Simulation summary

With DFT-PBE, we obtain for Au10SnBi [C2] (+1.6% uniaxial strain along [100], other dimensions held) a mean distance to the nearest neighbour of 2.924 Å, a shortest distance from Sn to its first shell of neighbours of 2.955 Å and a longest distance from Sn to its first shell of neighbours of 3.074 Å.
Calculations on Al3InC3 [P-6m2] (uniaxial strain ∥ [0001]: +1%, transverse dimensions constant) with DFT (LDA) yield a mean distance to the nearest neighbour of 2.006 Å, a shortest distance from C to its first shell of neighbours of 1.950 Å and a longest distance from C to its first shell of neighbours of 2.137 Å.
Calculations on Ba4PbTi5O15 [P4/mmm] (-1.5% uniaxial strain along [110], other dimensions held) with DFT-r2SCAN yield a mean distance to the nearest neighbour of 2.138 Å, a shortest distance from Ti to its first shell of neighbours of 1.949 Å and a longest distance from Ti to its first shell of neighbours of 2.006 Å.
Calculations on GeSi2O6 [C222] (uniaxial strain ∥ [001]: +3%, transverse dimensions constant) with DFT-PBEsol yield a mean distance to the nearest neighbour of 1.641 Å, a shortest distance from O to its first shell of neighbours of 1.626 Å and a longest distance from O to its first shell of neighbours of 1.745 Å.
With rev-vdW-DF2, we obtain for Sc2Ge2Te5 [P-3m1] (+3% biaxial strain in the (0001) plane, other dimensions held) a mean distance to the nearest neighbour of 2.954 Å, a shortest distance from Te to its first shell of neighbours of 2.871 Å and a longest distance from Te to its first shell of neighbours of 3.112 Å.
Calculations on PbCs2GeBr6 [P4/mmm] (with the lattice vectors of Cs2PbGeI6) with DFT-PBE yield a mean distance to the nearest neighbour of 3.232 Å and a mean distance from the Br site to its 2 nearest neighbours of 3.114 Å.
With DFT-PBE, we obtain for Sn2AuNi [P-3m1] (with the lattice vectors of PtAuSn2) a mean distance to the nearest neighbour of 2.750 Å and a mean distance from the Ni site to its 8 nearest neighbours of 2.750 Å.
With DFT-PBEsol, we obtain for anti-CdCl2-type Cs2O [R-3m] (-3.6% biaxial strain in the (0001) plane, other dimensions held) a mean distance to the nearest neighbour of 2.779 Å, a shortest distance from Cs to its first shell of neighbours of 2.779 Å and a longest distance from Cs to its first shell of neighbours of 2.779 Å.